Computed values

crystal & space group & system & functional & remark & calculated band-gap energy [eV] & lab value \\
\hline
D0a Cu3Ti & - & uniaxial [100] strain of -1.5%, laterally clamped & PBEsol & - & 0.00 & - \\
In4GaP2As3 & No. 44 & +3% biaxial strain in (001), no Poisson relaxation & HSE06 & - & 0.45 & - \\
Ge2SiC & No. 115 & +2.25% uniaxial deformation along [110] & TASK & - & 0.00 & - \\
WScLu5O12 & No. 1 & using the YLu5WO12 cell parameters & r2SCAN & - & 3.24 & - \\
Al3CoPt2 & No. 123 & - & AM05 & - & 0.00 & - \\
B1 aluminum nitride & - & -0.8% uniaxial deformation along [111] & PBE0 & - & 6.71 & unstrained AlN (wurtzite, P63mc): band gap 6.2 eV (300 K, direct) \\
CaF2-type iron disilicide & - & (001) biaxial strain, ε = +1.2% & HSE06 & - & 0.00 & unstrained FeSi2 (Cmce): band gap 0.87 eV (direct, optical absorption) \\
SnY3C & Pm-3m & - & HISS & - & 0.00 & - \\
In5P3Sb2 & R3m & - & BLYP+D3(BJ)+SOC & - & 0.00 & - \\
Zn2Hg2MgSe5 & No. 44 & - & r2SCAN & - & 0.64 & - \\
rhombohedral lanthanum ferrite & - & (0001) biaxial strain, ε = -2.4% & HSE06 & doubtful & 1.61 & - \\
LiThNSe & R-3m & +2.25% shear strain between [11-20] and [1-100] & HSE06 & - & 2.73 & - \\
Cs2K2SSe & No. 99 & - & AK13 & - & 4.31 & - \\
MoVGe4 & No. 12 & - & HISS & - & 0.00 & - \\
HgNbI4 & No. 12 & - & HISS & - & 0.00 & - \\
Cd6S3Se2Te & No. 156 & - & r2SCAN+rVV10 & - & 0.30 & - \\
CaK2H3F & No. 71 & +1% biaxial strain in (001), no Poisson relaxation & r2SCAN & - & 3.75 & - \\
Ga3CuSc2 & No. 156 & - & LDA & - & 0.00 & - \\
Hf3S4Se2 & P31m & - & rVV10 & - & 0.82 & - \\
A15 PtMo3 & No. 223 & - & HSE06 & - & 0.00 & band gap 0 eV (A15, a metal, no gap) \\
TiOs2Sn & Fm-3m & - & HLE17 & doubtful: the gap is so narrow that the bands may be crossed or inverted & 0.08 & - \\
BiInO3 & Pna21 & -1.2% biaxial strain in the (001) plane & LDA & - & 2.84 & - \\
RbFrSe3S & No. 8 & - & HSE06 & - & 0.00 & - \\
ZnSrLiF6 & No. 149 & (0001) biaxial strain, ε = -0.75% & HSE06 & - & 0.00 & - \\
GaCd2CuSe4 & No. 121 & using the CuHg2GaSe4 cell parameters & HSE06 & - & 1.31 & - \\
Sc3SbS3 & No. 8 & - & HSE06 & - & 1.61 & - \\
Ag3Cd2BiO6 & C2/m & -3% biaxial strain in the (010) plane, other dimensions held & HSE06 & - & 0.96 & - \\
Zn5S3Te2 & Imm2 & - & revTPSS & - & 0.91 & - \\
SnTe3 & No. 123 & - & LDA & - & 0.00 & - \\
Mg2Pt & No. 225 & - & HSE06 & - & 0.00 & - \\
SrLaIr & Cmcm & - & HSE06 & - & 0.00 & - \\
MgCu5 & P6/mmm & - & HSE06 & - & 0.00 & - \\